{"formula": "ordered Sn0.25Ge0.75S1.5Se0.25Te0.25", "sg": "R3m", "xc": "r2SCAN meta-GGA", "excess enthalpy over a mechanical mixture of R3m Sn4S6SeTe and R3m Ge4S6SeTe [meV atom⁻¹]": 3.107}
{"formula": "ordered Sn0.5Ge0.5S1.5Se0.25Te0.25", "sg": "Cm", "xc": "DFT-LDA", "remark": "doubtful: it includes the strain energy of another functional's geometry", "excess enthalpy over a mechanical mixture of R3m Sn4S6SeTe and R3m Ge4S6SeTe [meV atom⁻¹]": 10.55}